formula; case; functional; remark; result
bare Si(100), with buckled dimers (p(2×2)); "surface Si atom (bonded to H and 3 Si; 0.3 Å below the adsorbate-free surface's top heavy atom) beside reacted H2S (split into SH (on Si) and H (on Si)), coverage 0.85 per nm²"; HSE06 ΔSCF on r2SCAN+rVV10 geometries; "its lab check passed, but had no case like this; other products may be lower"; "Si 2p3/2 core-level binding energy (CLBE, from the surface's pre-adsorption vacuum level, aligned to one measured peak) 104.69 eV; Si 2p3/2 core-level shift with respect to the substrate line 0.39 eV"
OH-terminated amorphous Al2O3 (7.2 OH nm⁻²); "reaction [C2H3O2]* + WF6 → F* + [C2H3O2]WF5* at a full inhibitor layer of acetic acid (bound by AcOH + OH* → C2H3O2* + H2O; 5.4 per nm²), less one molecule per cell,, 1.11 nm² slab cell, gas phase at 10 Pa"; transition-state theory on optB88-vdW//r2SCAN+rVV10; "not checked against measurements; one patch of a glass that a learned potential made; the reference layer relaxed to a lower form; the slab has a lower form; with estimated vibrations"; log10(k/s⁻¹) from the adsorbed state at 400 °C 5.4
the gas-phase ion-pair formation e⁻ + Cr(acac)2 → Cr(acac)⁺ + acac⁻ + e⁻; acac: acetylacetonato; r2SCAN-D4//ωB97X-D3(BJ); not checked against measurements; minimum energy thermochemically required for the reaction at 0 K 8.22 eV
amorphous InGaZnO4; O atom (neighbours Zn at 1.90 Å (which has 3 O), Zn at 1.96 Å (4 O), In at 2.15 Å (6 O), In at 2.35 Å (6 O)), defect-free, quenched sample 8, 1 eV broadening, energy scale calibrated to ZnO's measured peak; r2SCAN with half a core hole; "not checked against measurements; a learned potential made the glass"; "oxygen K-edge photoabsorption cross section at peak 1 of 4 1.11 Mb; O K-edge absorption cross section at the 2nd of 4 peaks 0.93 Mb; O K-edge XAS peak height (absolute cross section, 3rd of 4 peaks) 0.66 Mb; photoabsorption cross-section σ at O K-edge peak 4 of 4 0.44 Mb"
the gas-phase reaction InH2Br → InH2 + Br; -; a collision-limit estimate on ωB97M-V//PBE0-D3(BJ); not checked against measurements; "upper limit of log10 k∞ (k∞ in s⁻¹) at 200 °C -22.9; upper limit of log10 k∞ (k∞ in s⁻¹) at 300 °C -16.1; upper limit of log10 k∞ (k∞ in s⁻¹) at 400 °C -11.4"
clean (110) surface of molybdenum; "reaction MoOF4 → MoF4* + O* at a full inhibitor layer of butanethiol (bound by BuSH → C4H9S* + ½ H2; 5.9 per nm²), less one molecule per cell,, 1.54 nm² periodic slab model"; optB88-vdW//r2SCAN+rVV10; "not checked against measurements; the inhibitors move aside, over an unknown barrier; the top may be a constrained point on the way into the layer"; "ΔE‡ relative to the separated reactants -1.22 eV; ΔETS, inhibited minus uninhibited surface, each at its best site 2.35 eV"
the 180° domain wall on (10-10) in wurtzite AgI; the zigzag inversion boundary IDB*, at -3% biaxial strain across the polar axis; LDA on r2SCAN+rVV10 geometries; "not checked against measurements; the cell's two walls may interact; sensitive to the k-mesh; a lower form on the path isn't counted"; domain wall formation energy (DWE) -72.7 mJ/m²
CHCHCO/Ru(0001); -; rev-vdW-DF2; -; "Bader charge on the adsorbate (net) -0.94 e; adsorption-induced work function change at a coverage of one adsorbate per 1.02 nm² -0.18 eV; highest harmonic vibrational frequency of the adsorbate 3022 cm^-1"